{"formula": "germanium-I", "case": "complex formed by substitutional Al and substitutional S, total magnetization (μB): 1 for q = 0, 0 for q = -1", "xc": "HSE06", "remark": "it has rearranged away from the named sites; one vibration describes it poorly; such values missed their lab check", "effective phonon energy (charge 0, along the 0/-1 configuration coordinate) [meV]": 12, "Huang Rhys factor (charge -1, from the geometry of charge 0)": 19, "effective phonon energy (charge -1, along the 0/-1 configuration coordinate) [meV]": 13}
{"formula": "amorphous Al2O3/amorphous In3GaZn2O8 heterostructure", "case": "In atom (bonded to 5 O at 2.06 to 2.31 Å and 1 F at 2.27 Å; bonded to the added F; 6.6 Å into the amorphous In3GaZn2O8 from the other interface) at an O vacancy with added 2 F (charge 0; 6.6 Å into the amorphous In3GaZn2O8 from the interface) in a stack", "xc": "HSE06", "remark": "one small model of the interface; includes a wider rearrangement of the stack", "intrinsic-atomic-orbital (IAO) charge of In (ground state) [e]": 1.19}
{"formula": "C in fcc Ir (at the Σ5 (001) twist GB)", "case": "at interstitial sites, 1.35 atoms nm⁻² of solute", "xc": "PBEsol + Landauer transport", "remark": "the same calculation in r2SCAN missed its lab check on pure metals' clean boundaries; may not be converged", "specific resistance added to the clean boundary's [fΩ m²]": -0.003, "specific resistance [fΩ m²]": 0.597, "mean electron reflection probability [%]": 54.9, "Landauer conductance per area [×10¹⁵ S/m²]": 0.9197}
{"formula": "oxygen at a Σ5 coincidence-site-lattice symmetric tilt boundary in fcc Al, (310) plane and [001] tilt axis", "case": "at interstitial sites, 3.96 atoms nm⁻² of solute", "xc": "LAK + Landauer transport", "remark": "the same calculation in r2SCAN missed its lab check on pure metals' clean boundaries; may not be converged", "specific resistance added to the clean boundary's [fΩ m²]": 0.338, "specific resistance [fΩ m²]": 0.688, "mean electron reflection probability [%]": 49.3, "Landauer conductance per area [×10¹⁵ S/m²]": 0.7158}
{"formula": "amorphous ternary oxide containing indium and zinc in a mole ratio of 1 to 1", "case": "In atom (bonded to 5 O; to 6 O without the defect; 3.23 Å from the defect) at interstitial H (charge +1; as a hydroxyl; nearest metals In at 2.6 Å, In at 2.7 Å, In at 2.8 Å, Zn at 3.0 Å and In at 3.1 Å)", "xc": "LAK on r2SCAN geometries", "remark": "such values missed their lab check, which had only other elements; a learned potential made the glass", "quadrupole coupling C_Q of ¹¹⁵In [MHz]": -365}
{"formula": "clean GaAs(110) surface with an adsorbed Re_3 cluster", "case": "lowest-energy 3D or upright configuration", "xc": "r2SCAN+rVV10", "remark": "an atom lies within the surface", "shortest Re-Re distance within the cluster [Å]": 2.24, "shortest distance to a surface As atom [Å]": 2.43, "net Bader charge on the cluster [e]": 0.25, "net Hirshfeld spin moment on the cluster [μB]": 0.6, "adhesion energy against the free cluster frozen in this shape (positive if bound) [eV]": 8.98}
{"formula": "O adatom on bare ZrN(100)", "xc": "r2SCAN+rVV10", "remark": "this method missed its lab check on barriers; the program warned about an electronic state", "hopping diffusion barrier in the easiest direction [eV]": 0.322}
{"formula": "amorphous 1:4:1 indium-gallium-zinc oxide", "case": "O atom (bonded to 1 In and 2 Ga; 3.00 Å from the defect) at an O vacancy (charge +2; the missing O was bonded to 2 Ga and 1 Zn; nearest metals Ga at 2.3 Å, Zn at 2.4 Å, Ga at 2.6 Å, Ga at 3.5 Å and Ga at 3.6 Å)", "xc": "HSE06 on r2SCAN geometries", "remark": "such values missed their lab check; a learned potential made the glass", "quadrupole coupling C_Q of ¹⁷O [MHz]": 5.12}
{"formula": "hydroxylated anatase TiO2 (001) facet with 4.7 singly coordinated OH groups per nm²", "case": "C atom (bonded to 3 H and O; one of 3 alike) of intact adsorbed Si(nPr)(OMe)3, at a coverage of 0.78/nm²", "xc": "HSE06 ΔSCF on r2SCAN+rVV10 geometries", "remark": "its lab check passed, but had no case like this; the real surface's full reconstruction is left out", "core-level C 1s binding energy (from the vacuum level of the adsorbate-free surface, calibrated to one measured line) [eV]": 292.03}
{"formula": "bare (-111) surface of the monoclinic polymorph of ZrO2", "case": "ordered monolayer of the phosphonic acid C11H26NO3P (R-PO(OH)2 → RPO3H* + H*, R = 11-aminoundecyl, H* on a surface anion)", "xc": "rev-vdW-DF2", "remark": "this kind of calculation missed its lab check; at one density or more, a proton has passed between the heads, so the equation gives their average form; at one density or more, protons moved, so the layer isn't quite the equation's product", "packing density with the lowest energy per molecule (out of 2.25 and 4.51) [molecules/nm²]": 2.25}
{"formula": "tungsten mononitride", "sg": "Pm-3m", "case": "solute Os atoms, element-rich limits at μi = μi(pure element) or where a vacancy formation energy reaches zero, other compounds neglected", "xc": "RPBE on r2SCAN geometries", "remark": "not checked against measurements; a lower, disordered structure isn't counted; a lower resting form isn't counted; this route is in doubt", "equilibrium activation energy of diffusion as an interstitial, from its most stable site (W-rich) [eV]": 5.72, "equilibrium activation energy of diffusion as an interstitial, from its most stable site (N-rich) [eV]": 6.20}
{"formula": "amorphous Al2O3/amorphous InGaZnO4 heterostructure", "case": "O atom (bonded to 3 Al at 1.80 to 1.98 Å; 4.7 Å from the defect's centre; 1.2 Å into the amorphous Al2O3 from the interface) at an O vacancy (charge +2; 2.0 Å into the amorphous Al2O3 from the interface) in a stack", "xc": "HSE06 ΔSCF", "remark": "atoms' shifts narrowly missed their lab check; one small model of the interface; includes a wider rearrangement of the stack; not converged with the cell's size", "core-level O 1s binding-energy shift (relative to the mean line inside the amorphous Al2O3 without the defect) [eV]": 0.76}